Calculated properties

[transition-state theory on optB88-vdW//r2SCAN+rVV10] a-TiO2 with an OH site density of 4.1 sites/nm², tricarbonyl(trimethylenemethane)ruthenium adsorbed on a full inhibitor layer of acetic acid (bound by AcOH + OH* → C2H3O2* + H2O; 4.1 per nm²), 1.46 nm² of surface per supercell (remark: not checked against measurements; one patch of a glass that a learned potential made; with estimated vibrations): k_B T² d ln k_des/dT for molecular desorption at 250 °C = 0.87 eV, decadic logarithm of the molecular desorption rate constant in s⁻¹ at 150 °C = 7.2, decadic logarithm of the molecular desorption rate constant in s⁻¹ at 250 °C = 9.2, decadic logarithm of the molecular desorption rate constant in s⁻¹ at 350 °C = 10.5
[ωB97X-D3(BJ)] gas-phase reaction SiCl(CH3)3 + cyclo[OSiH2OSiH2OSiH2OSiH2] → Si(CH3)3(OSiH2OSiH2OSiH2OSiH2Cl), second reactant: a molecular model of a siloxane ring of four Si; surface modeled: silica: activation entropy ΔS‡ at 298 K and 1 bar for the singlet pathway from isolated reactants = -207.3 J/(mol K), zero-point vibrational energy contribution to the enthalpy of activation from separated reactants along the singlet path = 8.0 kJ mol⁻¹